Calculated properties

r2SCAN gives Ca13Ir2 (P-1) an EFG tensor eigenvalue Vzz for Ir of 1.68 ×10²¹ V/m², an asymmetry parameter η of the Ir EFG tensor of 0.80, an Ir quadrupolar coupling constant CQ (absolute value) of 33.2 MHz and a frequency of the uppermost Ir NQR line of 18.3 MHz.

r2SCAN predicts that La2PdPtSn4 (Pm) has an EFG tensor eigenvalue Vzz for Pt of -4.16 ×10²¹ V/m² and an asymmetry parameter η of the Pt EFG tensor of 0.39.

r2SCAN predicts that IrPS (P21/c) has an EFG tensor eigenvalue Vzz for Ir of 9.13 ×10²¹ V/m², an asymmetry parameter η of the Ir EFG tensor of 0.32, an Ir quadrupolar coupling constant CQ (absolute value) of 180 MHz and a frequency of the uppermost Ir NQR line of 91.5 MHz.

r2SCAN predicts that MnPt2Cu6 (C2/m) has an EFG tensor eigenvalue Vzz for Pt of -4.58 ×10²¹ V/m² and an asymmetry parameter η of the Pt EFG tensor of 0.92.